compound	symmetry	method	refractive index in the long-wavelength limit	high-frequency dielectric constant	refractive index n (λ = 589 nm)	Δn(λ → ∞)	Δn at 589 nm	reciprocal dispersive power
C16H23N3O5	P1	r²SCAN+rVV10 shifted to the HSE06 gap	1.73	2.99	1.79	0.355	0.459	14